DFT results

bare Mo(110) slab, surface Mo atom (bonded to 10 Mo, and to C and Mo of the adsorbate; level with the adsorbate-free surface's top heavy atom) beside the adsorbed product of the step Mo(CO)6 → Mo(CO)5* + CO*, coverage 0.89 per nm² | RPBE ΔSCF on r2SCAN+rVV10 geometries (remark: its lab check passed, but had no case like this; the product may have lower forms) | binding energy E_b of the molybdenum 3d5/2 level with respect to the Fermi energy after calibration to one experimental line 227.69 eV | Mo 3d5/2 CLS relative to the substrate component -0.21 eV